{"compound": "thermal ALD of Mo on Mo(110) from Mo(acac)3, then H2", "system": "doses: 10 Pa for 2 s then 100 Pa for 10 s, with 5 s purges, acac: acetylacetonate", "method": "a mean-field microkinetic model on RPBE//rev-vdW-DF2 (worse than guessing on published processes)", "remark": "this model missed its lab check; the precursor already loosens a ligand as it lands; the model has no sink for the precursor's carbon, so any that stays limits growth; no growth of Mo, with solid C favoured; that may be false, as this functional puts deposition too far uphill", "net Mo GPC at 300 °C [atoms/nm²]": 0.00}